DFT (r2SCAN) gives amorphous ZTO (Sn:Zn = 55:45) (remark: a learned potential made the glass) a static dielectric constant ε0 of 15.3.